Calculated properties

compound & space group & theory & electronic permittivity in PBEsol \\
\hline
K2PtS2 & #71 & PBEsol, on the structure from r2SCAN+rVV10 & 5.54 \\
RbPd2Se3 & R-3m & PBEsol, on the structure from r2SCAN+rVV10 & 11.97 \\
As2Te2Se & #166 & PBEsol, on the structure from r2SCAN+D4 & 37.14 \\
KGe5As5P2 & Pmc21 & PBEsol, on the structure from r2SCAN+rVV10 & 8.81 \\